According to HSEsol, Rh<sub>3</sub>W [P6<sub>3</sub>/mmc, No. 194] (remark: without LO-TO splitting) has a highest optical phonon frequency at Γ of 260 cm^-1.